Computed values

Er3Si5 deposited on InAs (110) | r2SCAN with HSE06 band edges (remark: this method failed a lab check: a barrier's change between two contacts on one III–V crystal; this method failed a lab check: a barrier's change between two nitrides or other such compounds on Si or Ge; 4f levels left out) | n-SBH -0.564 eV | p-SBH 0.813 eV